{"compound": "Li5NBr2", "space_group": "#71", "system": "+2.25% shear, axes [010] and [100]", "method": "r2SCAN", "min. optical phonon freq. at Γ (imag. as negative) [cm-1]": 80.43}
{"compound": "Ga2O3", "space_group": "Pbcn", "experimental value": "Ga2O3 (β, C2/m): smallest direct gap 4.9 eV (ARPES)", "method": "DD-r2SCANH", "calculated smallest direct gap [eV]": 5.614}
{"compound": "Cu2InGaTe4", "space_group": "#121", "method": "LDA", "remark": "without LO-TO splitting", "highest phonon wavenumber at q = 0 (without LO–TO splitting) [cm-1]": 222}
{"compound": "KSeO2H", "space_group": "#11", "method": "PBEsol", "static dielectric constant κ": 6.0}
{"compound": "ZnMg3S3Se", "space_group": "R3m", "system": "+1% biaxial strain in the (11-20) plane", "method": "r2SCAN+D4", "volume per atom [Å³ per atom]": 22.7}
{"compound": "Y3ScS4", "space_group": "#221", "method": "r2SCAN", "bulk modulus [GPa]": 101}
{"compound": "SrHfAs2O8", "space_group": "#164", "method": "TM", "direction-averaged hole mass mh (harmonic mean) [m0]": 2.459}
{"compound": "GeTiO4", "space_group": "#9", "system": "-1% isotropic strain within the (100) plane", "method": "SevenNet-0 (machine-learned potential)", "remark": "without LO-TO splitting", "highest phonon wavenumber at q = 0 (without LO–TO splitting) [cm-1]": 982}